PBEsol ΔSCF on r2SCAN+rVV10 geometries predicts that a C atom (in C6H12; bonded to H and 2 C, and to Ru of the surface; C-C 1.49 to 1.53 Å, C-surface Ru 2.17 Å) of reacted 3-hexyne (turned into C6H11 (with H from the slab, on H and Ru)) on Ru(0001), with a full layer of H in fcc hollows (coverage 0.99 per nm²) (remark: not checked against measurements; other products may be lower) has a core-level C 1s binding-energy shift (relative to C bonded to 2 C in gaseous hexyne, after adding the adsorbate-free surface's work function) of -1.55 eV.
PBEsol ΔSCF on r2SCAN geometries predicts that the carbon–sodium complex (C_O–Na_i) in low quartz (SiO2) (charge -1, atom: C with 3 Si at 1.75 to 1.76 Å, part of the defect) (remark: such values missed their lab check) has a C 1s binding energy minus that of carbon substituting for silicon in charge state 0 of -11.02 eV.
r2SCAN ΔSCF on r2SCAN+rVV10 geometries gives a C atom (in C9H24HfN3; bonded to 2 H, N and C; C-N 1.49 Å, C-C 1.52 Å; one of 2 alike) of the adsorbed product of the step Hf(NEtMe)4 → Hf(NEtMe)3* + NEtMe* on bare, unpassivated (0001) surface of the α polymorph of Al2O3 (adsorption density 0.73 nm⁻²) (remark: not checked against measurements; the product may have lower forms) a shift in C 1s core binding energy relative to carbon attached to 2 H, N and another C in Hf(NMeEt)4 gas of -0.07 eV, an initial-state part of the C 1s shift (relative to C bonded to 2 H, N and C in gaseous Hf(NEtMe)4) of 0.75 eV and a final-state (screening) part of the C 1s shift (relative to C bonded to 2 H, N and C in gaseous Hf(NEtMe)4) of -0.82 eV.
HSE06 ΔSCF on r2SCAN+rVV10 geometries gives a C atom (bonded to 3 H and C; one of 4 alike) of intact adsorbed SiH3(NiPr2) on amorphous HfO2 with 6.7 OH per nm² (coverage 0.84 per nm²) (remark: not checked against measurements; one small patch, and a learned potential made the glass) a ΔBE(C 1s) vs. C bonded to 3 H and C in SiH3(NiPr2)(g) of -0.37 eV.